First-principles data

Calculations on the (100) surface plane of monoclinic ScMo5 (space group C2/m) (4.8 Å thin film) with r2SCAN yield an average nearest-neighbor distance of 2.582 Å, a z_max − z_min of the slab's atomic positions of 3.117 Å and a shortest interatomic distance d_min of 2.496 Å.
With LDA, we obtain for the (100) surface plane of calcium carbonate-IIIb (8.7 Å thin film) (remark: doubtful: it includes the strain energy of another functional's geometry) a surface formation energy of 0.6 J/m^2. In experiments on CaCO3 (R-3c), the surface energy is 0.23 J/m² (experimental).